Ge<sub>8</sub>SiSn [Cm, #8] by GFN1-xTB (tight binding) → volume 24.7 Å³/atom
GeSi5N8 [Pm], In substituting for Si (site 1 of 5), 1 in 10 by LDA (remark: doubtful) → net spin moment of the cell 0.328 μB, largest spin moment on one atom 0.093 μB
PtS<sub>2</sub>Se<sub>2</sub>Sn [C2/m, #12], freestanding sheet, 1L by PBE → ionization energy 5.44 eV
AuCuSb<sub>2</sub> [P-3m1, #164] by PBEsol → lattice constant a 4.285 Å, lattice constant c 5.259 Å
(110)-oriented GeSnTe<sub>2</sub> surface [P4/mmm, #123], thickness t = 9.2 Å by PBEsol (remark: doubtful) → work function 4.03 eV
S<sub>3</sub>SeZn<sub>4</sub> [P-43m, #215] by LDA (VWN) (remark: doubtful: it includes the strain energy of another functional's geometry) → energy of mixing from ZnS and ZnSe in the F-43m structure 7.773 meV/atom
(100)-oriented Cd<sub>2</sub>S<sub>2</sub>SeZn surface [I-4m2, #119], thickness t = 6.1 Å by PBEsol → electron affinity 4.07 eV
(10-10)-oriented PtSiV surface [P6<sub>3</sub>/mmc, #194], thickness t = 7.3 Å by PBEsol → work function 5.03 eV
NbS<sub>8</sub>VW<sub>2</sub> [Pmm2, #25], neutral sulfur monovacancy (site 4 of 4), 24-atom simulation cell by PBE+D3(BJ) → mean outward shift of the defect site's first shell of neighbours 0.173 Å, largest shift of a host atom 0.473 Å
(100)-oriented Be<sub>2</sub>CaGe<sub>2</sub> surface [P4/nmm, #129], thickness t = 4.0 Å by PW91 → density of states within about 0.2 eV of the Fermi level 0.498 states/eV per atom
lead bromide [P6<sub>3</sub>mc, #186], freestanding sheet, 1L by rVV10 → mean distance to the nearest neighbour 3.083 Å, height between the outermost atoms 3.463 Å, lattice constant a 4.418 Å
Sn2CdSeTe2 [P21/m], (010) surface, 6.6 Å film by LDA → ionization energy 5.12 eV
PbSb2O6 [P-31m], (11-20) surface, 10.8 Å film by PBE → ionization energy 7.21 eV
(001)-oriented Al<sub>2</sub>Cu surface [C2/m, #12], thickness t = 4.5 Å by r2SCAN+rVV10 (remark: doubtful: it includes the strain energy of another functional's geometry) → surface energy 1.05 J/m2
cadmium hafnate [C2/m, #12] by PBE → volume 14.1 Å³/atom
indium nitride [F-43m, #216], nitrogen-site oxygen, 1/16 substitution by PBE → substitution energy -2.73 eV
Ru3Rh [Pm-3m] by PBEsol → density 12.60 g/cm³, mean distance to the nearest neighbour 2.665 Å, lattice constant a 3.769 Å, mean distance from Ru to its 12 nearest neighbours 2.665 Å, mean distance from Rh to its 12 nearest neighbours 2.665 Å
(100)-oriented eta2-AlCu surface, thickness t = 10.9 Å by EAM (force field) → surface energy 1.61 J/m2
HgMgTe<sub>3</sub>Zn [P3m1, #156], neutral copper at an interstitial site, 24-site supercell, all Δμ = 0 relative to the elemental phases by PBEsol (remark: doubtful) → formation energy 1.27 eV
chalcopyrite CuAlSe2 [I-42d], (110) surface, 3.9 Å film by PBEsol → surface energy 0.39 J/m2
(110)-oriented chalcopyrite zinc germanium phosphide surface, thickness t = 3.9 Å by PBE → mean distance to the nearest neighbour 2.274 Å, distance between the film's outermost nuclei 2.708 Å, shortest distance between two atoms 2.255 Å
6H-zinc sulfide, neutral zinc interstitial, 36-atom simulation cell by PBE0@PBE (remark: doubtful) → calculated widest gap near the Fermi level 1.996 eV; vs experimental value: undoped ZnS (6H, P63mc): band gap 3.84 eV
nonacobalt octasulfide [Fm-3m, #225], cobalt-site gallium (6-fold site), 1/18 substitution by PET-OMat-S (machine-learned potential) → substitution energy 0.74 eV
Pd2AuInSn [P3m1] by PBEsol → density of states within about 0.4 eV of the Fermi level 0.401 states/eV per atom
(100)-oriented AgAlCo<sub>4</sub>Ti<sub>2</sub> surface [Cmmm, #65], thickness t = 6.0 Å by PBEsol → work function 4.60 eV
AlInN<sub>6</sub>Sc<sub>4</sub> [C2/m, #12], scandium-site titanium (site 1 of 2), 1/8 substitution by PBE → calculated widest gap near the Fermi level 0.749 eV, calculated gap between filled and empty levels 0.000 eV
(100)-oriented aluminum niobate surface [P2<sub>1</sub>, #4], thickness t = 9.7 Å by r2SCAN → ionization energy 7.80 eV
MnP-type PdSi [Pnma], (010) surface, 6.9 Å film by PBE → surface energy 1.32 J/m2
CaGe<sub>4</sub>MgO<sub>10</sub> [P1, #1] by PBEsol → mean electron effective mass 0.33 m_e
Al<sub>6</sub>As<sub>7</sub>Ga [Cm, #8], neutral gallium antisite on the aluminum site (site 2 of 6), 42-atom simulation cell by HSE06@PBE → calculated gap between filled and empty levels 1.899 eV
(110)-oriented MgPb<sub>4</sub>S<sub>6</sub>Sn surface [P2/m, #10], thickness t = 3.6 Å by HSE06 → electron affinity 3.33 eV
15R-silicon carbide, neutral carbon interstitial, 40-atom simulation cell by PBEsol → largest shift of a host atom 0.612 Å